DFT results

wurtzite GaN [P63mc], Si on N's site, charge 0, spin 1/2, about C1 symmetry, nucleus: Ga with 4 N at 1.93 to 1.95 Å, 4.99 Å from the atom with the most spin by PBEsol on HSE06 geometries → C_Q(⁶⁹Ga) -6.65 MHz, ∫(ρ↑ − ρ↓) dV over the atom's Voronoi cell 0.008 electrons